{"compound": "Cd-substituted wurtzite ZnO (25% cation-site substitution)", "system": "(0001) film, +2% epitaxial strain, one Zn36Cd12O48 SQS supercell", "method": "r2SCAN+rVV10", "remark": "not checked against measurements", "ε11^S (static, ⊥ c)": 9.98, "static k value along c at fixed strain": 11.21}
{"compound": "B-substituted wurtzite GaN (2.08% cation-site substitution)", "system": "cell and ions relaxed to zero stress, single Ga47BN48 SQS cell", "method": "DFT-HSE06", "remark": "not checked against measurements", "ε11^S (static, ⊥ c)": 9.33, "static k value along c at fixed strain": 10.32}
{"compound": "Lu-substituted wurtzite AlN (33.3% cation-site substitution)", "system": "(0001) film, +3% epitaxial strain, one Al32Lu16N48 SQS supercell", "method": "r2SCAN+rVV10", "remark": "not checked against measurements", "ε11^S (static, ⊥ c)": 9.88, "static k value along c at fixed strain": 14.18}
{"compound": "wurtzite Al0.75Sc0.25N with Be on 8.33% of the cation sites and O on 8.33% of the anion sites", "system": "cell and ions relaxed to zero stress, single Al32Sc12Be4N44O4 SQS cell", "method": "DFT-HSE06", "ε11^S (static, ⊥ c)": 8.76, "static k value along c at fixed strain": 11.87}
{"compound": "lithium- and hafnium-codoped wurtzite AlN, with 2.08% and 4.17% of cation sites occupied, respectively", "system": "cell and ions relaxed to zero stress, single Al45Hf2LiN48 SQS cell", "method": "DFT (LDA)", "ε11^S (static, ⊥ c)": 8.39, "static k value along c at fixed strain": 10.28}
{"compound": "wurtzite AlN with La on 8.33% of the cation sites", "system": "(0001) film at -2% biaxial strain, one quasi-random Al44La4N48 cell", "method": "r2SCAN+rVV10", "remark": "not checked against measurements", "ε11^S (static, ⊥ c)": 9.17, "static k value along c at fixed strain": 11.02}
{"compound": "titanium-doped wurtzite Al0.67Sc0.33N (12.5% of the cation sites) with 4.17% compensating cation vacancies", "system": "cell and ions relaxed to zero stress, single Al24Sc16Ti6N48 SQS cell", "method": "r2SCAN+rVV10", "ε11^S (static, ⊥ c)": 10.70, "static k value along c at fixed strain": 20.15}
{"compound": "La-substituted wurtzite Al0.75Sc0.25N (8.33% cation-site substitution)", "system": "cell and ions relaxed to zero stress, single Al32Sc12La4N48 SQS cell", "method": "DFT (LDA)", "ε11^S (static, ⊥ c)": 11.30, "static k value along c at fixed strain": 15.56}
{"compound": "Y-substituted wurtzite Al0.75Sc0.25N (16.7% cation-site substitution)", "system": "(0001) film, -1% epitaxial strain, one Al28Sc12Y8N48 SQS supercell", "method": "DFT-PBEsol", "remark": "not checked against measurements", "ε11^S (static, ⊥ c)": 10.78, "static k value along c at fixed strain": 14.64}
{"compound": "Er-substituted wurtzite GaN (33.3% cation-site substitution)", "system": "cell and ions relaxed to zero stress, single Ga32Er16N48 SQS cell", "method": "DFT (LDA)", "remark": "not checked against measurements", "ε11^S (static, ⊥ c)": 11.24, "static k value along c at fixed strain": 14.19}
{"compound": "magnesium- and hafnium-codoped wurtzite AlN, with 16.7% and 16.7% of cation sites occupied, respectively", "system": "(0001) film, +2% epitaxial strain, one Al32Mg8Hf8N48 SQS supercell", "method": "DFT-PBEsol", "remark": "not checked against measurements", "ε11^S (static, ⊥ c)": 9.76, "static k value along c at fixed strain": 14.61}
{"compound": "Y-substituted wurtzite Al0.75Sc0.25N (8.33% cation-site substitution)", "system": "(0001) film, -3% epitaxial strain, one Al32Sc12Y4N48 SQS supercell", "method": "r2SCAN+rVV10", "remark": "not checked against measurements", "ε11^S (static, ⊥ c)": 9.50, "static k value along c at fixed strain": 11.73}